Simulation summary

Within r2SCAN+rVV10, (In, Mo) co-doped rutile TiO2 with 2 In and 1 Mo on Ti sites in 8 formula units (lowest arrangement found, stress-free, space group Imm2) (remark: not checked against measurements) is found to have an ECoN(Mo) of 4.2, a maximum Mo displacement from the ideal position of 0.33 angstrom, a mean bond distance around In of 2.134 angstrom, a shortest In–ligand distance of 2.114 angstrom, an ECoN(In) of 6 and a maximum In displacement from the ideal position of 0.12 angstrom.
antipolar orthorhombic (Pbca) Hf0.5Zr0.5O2 with Mo on 12.5% of the cation sites and charge-compensating vacancies on 6.25% of the cation sites (stress-free, one quasi-random Zr14Hf12Mo4O64 cell) was studied in r2SCAN+rVV10, where its ECN of Mo equals 5.6, its mean bond length around Mo equals 1.937 angstrom, its ECN of Hf equals 6.6, its mean bond length around Hf equals 2.123 angstrom, its ECN of Zr equals 6.6 and its mean bond length around Zr equals 2.137 angstrom.
Within r2SCAN+rVV10, HfO2 in the monoclinic P21/c structure, cation sublattice 6.25% occupied by Mo and 3.12% vacant to compensate the dopant charge (stress-free, one quasi-random Hf29Mo2O64 cell) is found to have an ECN of Mo of 4.9, a mean bond length around Mo of 1.898 angstrom, an ECN of Hf of 6.7, a mean bond length around Hf of 2.123 angstrom, an ECN of O of 3.3 and a mean bond length around O of 2.105 angstrom.